DFT results

At the r2SCAN level, Rh5IrS8 (space group F-43m) shows an ε1 at 633 nm of 6.8 and an optical dielectric constant (imaginary part, 633 nm) of 19. At the r2SCAN level, PrFe4B4 (space group P42/n) shows a non-4f contribution to the total magnetic moment of 0.00 μB per formula unit. At the r2SCAN+rVV10 level, BiSb7 (space group Pm) shows a G-modulus of 24.8 GPa, a Young's modulus of 61.4 GPa, a Poisson's coefficient ν of 0.23, a ρ of 7.02 g/cm3, a bulk modulus under hydrostatic loading of 34.6 GPa and a universal anisotropy index (5G_V/GR + KV/KR − 6) of 2.9. At the r2SCAN level, Mg4MnN4 (space group P-1) shows an average Bader charge of Mg of 1.69 e, an average Bader charge of Mn of 1.48 e and an average Bader charge of N of -2.06 e. According to r2SCAN, CoPt12In3 (space group P4/mmm) has a magnetic moment per atom of 0.22 μB per atom. According to r2SCAN+rVV10, InCl3 (space group C2/m) has a hole mass along an axis tilted 10° from [101] of 1.6 m_e, a hole mass along an axis tilted 9° from [10−1] of 6.1 m_e and a b-axis hole mass mh,b of 6.8 m_e. According to r2SCAN+rVV10, Rb3NaAu2Bi2 (space group Pm) has an energy offset between the first and second valence bands of 0.11 eV. At the r2SCAN+rVV10 level, Rb2Sn2BiP (space group P3m1) shows a color coordinate L* of 69, a colour parameter a* of -2, a CIELAB yellow-blue coordinate b* of 1 and a CIELAB chroma of 2. At the r2SCAN level, Ag2Ga13 (space group R-3m) shows a product of resistivity and electron mean free path along the least favourable axis of 23.2 ×10⁻¹⁶ Ω m². At the GW (G₀W₀@HSE06) level, Hg2CdSeS2 (space group Cmc21) shows a calculated min. direct gap of 1.09 eV, a quasi-particle pole strength at the valence band top of 0.75, a QP weight at the CBM of 0.79, a calculated E_gap with SO coupling of 1.06 eV and a calculated min. direct gap (incl. SOC) of 1.06 eV. At the r2SCAN level, Ca3Au3Ga2 (space group Cmcm) shows a formation energy per atom of -0.76 eV atom⁻¹. According to r2SCAN+rVV10 shifted to the HSE06 gap, YAuSnTe3 (space group P21/m) has a calculated onset–gap separation (E_onset − E_gap) of 0.40 eV, a direct-transition absorption onset at α = 10 × 10⁴ cm⁻¹ of 1.90 eV, a coefficient of direct absorption for 589 nm light of 29 per μm and an ideal PCE at 0.5 μm absorber thickness (direct transitions only) of 20.5 %.